Simulation summary

Q: What does N12 give for LaScC in Pmmn?
A: The electronic DOS in a window of about ±0.4 eV centered on the Fermi energy is 1.026 states/eV per atom.